SiO2 on biaxially strained Si0.5Ge0.5(001) (in-plane lattice constant of Si), Si dangling bond (backed by two Si and one Ge, a centre of the Pb family) near the interface, 0.9 Å into the Si0.5Ge0.5 from interface 1, total charge 0, reaction: Si-H + HF → Si-F + H2 by hybrid DFT (HSE06) (remark: one path at one site in one model; the products have a lower arrangement; not checked against measurements) => final-state energy relative to the isolated neutral passivated site and gas-phase HF -0.50 eV